| formula | space group | system | theory | remark | surface formation energy [J m-2] |
|---|---|---|---|---|---|
| Ti2Ni3Cu3 | R32 | (10-10) surface, 9.8 Å film | EAM (force field) | - | 1.53 |
| Rb₂P₂MnS₆(0 1 0) surface | #14 | 6.1 Å film | DFT (LDA) | doubtful: it includes the strain energy of another functional's geometry | 0.19 |